Computed values

CeCoGa in C2/m by r²SCAN => mean interband ε″ (800–2500 nm) 31
Au4BaGe2 in C2/m, no. 12 by r²SCAN => mean interband ε″ (800–2500 nm) 29
Zr3NiIr2Zn2Al in Amm2 by r²SCAN => mean interband ε″ (800–2500 nm) 41
MgRuSn in Imma, no. 74 by r²SCAN => mean interband ε″ (800–2500 nm) 20
Cu2Ag3 in C2/m by r²SCAN => mean interband ε″ (800–2500 nm) 6.4
BCa2Pd6Zn in R-3m, no. 166 by r²SCAN => mean interband ε″ (800–2500 nm) 21
CaIr6Si4 in P-6m2, no. 187 by r²SCAN => mean interband ε″ (800–2500 nm) 27
CoHfSi2 in Immm, no. 71 by r²SCAN => mean interband ε″ (800–2500 nm) 33
RhSbY4 in P21/m, no. 11 by r²SCAN => mean interband ε″ (800–2500 nm) 30
Nb2GaAl in P21/m by r²SCAN => mean interband ε″ (800–2500 nm) 36
Ca2RhIrSi2 in Ibam by r²SCAN => mean interband ε″ (800–2500 nm) 16
NiSc2N2 in I4/mmm by r²SCAN => mean interband ε″ (800–2500 nm) 25